DFT results

We ran r²SCAN on Ni4Si3Ge (Pm) and found that its density of states within about 0.2 eV of the Fermi energy is 0.276 states/eV per atom. We ran rev-vdW-DF2 on Ge4OS3 (Pm) (-2.4% uniaxial deformation along [010]) and found that its volume per atom is 19.8 A^3/atom. When tungsten(VI) sulfide (Pm-3m) (ε_biax = +1.2% in the (111) plane) is calculated with optB88-vdW, the energy relative to the unstrained structure is 2.355 meV/atom and the average in-plane stress (tensile positive) is 1.275 GPa. We ran PBEsol on SnZnSeTe (Pm) (-2% biaxial strain in the (001) plane) and found that its volume per atom is 27.0 A^3/atom.